## α-cristobalite SiO2(101) with 4.9 single silanols per nm², band of the bend of OH bonded to Si (mixed with the Si-O stretch of OH bonded to Si; the 4th highest in wavenumber of 4 such; one mode per cell) at the reacting site after the step O-H* + Si(nPr)(OMe)3 → O-Si(nPr)(OMe)2* + MeOH, 1.6 nm² cell
GGA-PBEsol results
remark: not checked against measurements; the product may have lower forms
infrared intensity (per cell, field normal to the surface): 0.0 km/mol